Ge$_{2}$LaSn$_{2}$ (No. 164); optB88-vdW; average volume per atom 27.5 Å3/atom